DFT results

formula, symmetry, case, functional, remark, result
tetragonal BaTiO3(110) covered by yellow TlI(111), -, -, r²SCAN+rVV10 with HSE06 band edges, this method missed its lab check, conduction offset (film less substrate) 0.31 eV
LaHg2, "P6/mmm, No. 191", -, r²SCAN, -, Curie temperature 58 K
alpha-Al2O3, R-3c, "Mn on Al's site, in the growth that favours it most", r²SCAN with HSE06 band edges, further charges may be stable, formation energy with Fermi level in mid gap 0.70 eV
ordered Sr0.5Ca0.5Al2O4, "Imm2, No. 44", -, r²SCAN, signs depend on the cell's orientation, Pockels coefficient (r51) -0.98 pm/V; Pockels coefficient (r42) -0.70 pm/V; Pockels coefficient (r13) -0.68 pm/V; Pockels coefficient (r33) -0.66 pm/V; Pockels coefficient (r23) -0.57 pm/V
Mn2CuZn6, "P6/mmm, No. 191", -, r²SCAN + spin-orbit coupling, -, magnetic anisotropy constant 0.27 MJ/m³; magnetic anisotropy energy 0.11 meV per magnetic atom
Mg5RhPt6, "Immm, No. 71", -, r²SCAN, -, field gradient Vzz (Rh) 1.29 ×10²¹ V/m²; field gradient's asymmetry (Rh) 0.70
Ba4Cu, Cmce, -, r²SCAN+rVV10, -, spin polarisation at Fermi level 23 %
In2WO6, "P42/mnm, No. 136", -, r²SCAN + spin-orbit coupling, -, undoped carriers of each sign (900 K) 4.7e+14 per cm³
La2ZnTiO6, P21/c, "Ho on La's site, in the growth that favours it most", r²SCAN with HSE06 band edges, -, formation energy with Fermi level at valence band top (charge 0) 0.46 eV
LuFe6Ge6, "P6/mmm, No. 191", -, r²SCAN + spin-orbit coupling, -, "orbital moments (spins along c, Fe) 0.062 μB; orbital moments (spins along a, Fe) 0.063 μB"
Li4Ba3Sb4, Immm, electrons, HSE06 + spin-orbit coupling, -, Seebeck coefficient at 900 K (doping 1e+18 per cm³) -7 μV/K; Seebeck coefficient at 900 K (doping 1e+19 per cm³) -16 μV/K
VNi4Pt3, "I4/mmm, No. 139", -, r²SCAN + spin-orbit coupling, -, "orbital moments (spins along c, V) -0.013 μB; orbital moments (spins along c, Ni) 0.014 μB; orbital moments (spins along [110], V) -0.008 μB; orbital moments (spins along [110], Ni) 0.003 μB"
FeCo4Ni4, "I4/mmm, No. 139", -, r²SCAN + spin-orbit coupling, -, "orbital moments (spins along c, Fe) 0.053 μB; orbital moments (spins along a, Fe) 0.054 μB"
ordered Sr0.5Ca0.5AuAl, "P-3m1, No. 164", Au-197 Mossbauer data, r²SCAN, -, quadrupole splitting (Au) 3.13 mm/s; field gradient Vzz (Au) 29.5 ×10²¹ V/m²; field gradient's asymmetry (Au) 0.00
AlGaAs2/a-Al0.8Y0.2O1.29N0.14 interface, -, -, r²SCAN, a learned potential made the glass; this method failed its lab check, insulator density 3.499 g/cm³; insulator's optical permittivity 3.098
BaLaPt2Sb2, P-3m1, -, r²SCAN+rVV10, -, field gradient Vzz (Pt) 28.2 ×10²¹ V/m²; field gradient's asymmetry (Pt) 0.00
CuPt2RhO6, "Cmmm, No. 65", -, r²SCAN, -, Curie Weiss temperature 83 K
Pt6Ge2Si, P-62m, -, r²SCAN, -, field gradient Vzz (Si) 0.21 ×10²¹ V/m²
La6PtAu2N, "P21/c, No. 14", Au-197 Mossbauer data, r²SCAN, -, quadrupole splitting (Au) -1.85 mm/s; field gradient Vzz (Au) -15.2 ×10²¹ V/m²; field gradient's asymmetry (Au) 0.96
ordered Ba0.25Sr0.75F2, "Pm-3m, No. 221", "La-on-Ba substitution, at the allowed chemical potentials that minimize its formation energy", r²SCAN with HSE06 band edges, further charges may be stable, formation energy with Fermi level at valence band top (charge +1) -7.29 eV
2H-GaSb, -, -, HSE06 + spin-orbit coupling, -, undoped Seebeck coefficient with scattering by density of states (300 K) -211 μV/K
Ca5MnBr12, C2/m, -, r²SCAN + spin-orbit coupling, -, "orbital moments (spins along [−0.35 0 1], Mn) 0.013 μB; orbital moments (spins along [1 0 0.01], Mn) 0.012 μB"
Ba2IrN2, "I4/mmm, No. 139", -, r²SCAN, -, field gradient Vzz (Ir) -75.8 ×10²¹ V/m²; field gradient's asymmetry (Ir) 0.00
SbAs, "R3m, No. 160", -, optB86b-vdW, -, formation energy -0.01 eV/atom